Calculations on the gas-phase reaction GeH3(SH) → GeH3 + SH with PBE0-D3(BJ) yield a Ge-S bond distance to the departing ligand in the reactant complex of 2.222 Å, an overall Wiberg-Mayer bond order between the leaving ligand and the rest of the complex of 0.98, a relaxed bond force constant k_relaxed for the bond that dissociates of 217 N/m, a net Bader charge on the leaving group in the reactant of -0.43 e and an electronic bond dissociation energy without fragment relaxation of 334 kJ mol⁻¹.